At the HSE06 hybrid DFT level, a pair made of a substitutional nitrogen impurity at the oxygen site and a substitutional silicon impurity at the indium site (NO–SiIn) in c-In2O3 (lowest-energy configuration for each charge state) (remark: an unsure charge correction; not checked against measurements) shows a pressure coefficient of ε(+4/+3) − E_V of -63 meV/GPa and a d[E_C − ε(+4/+3)]/dP of 100 meV/GPa.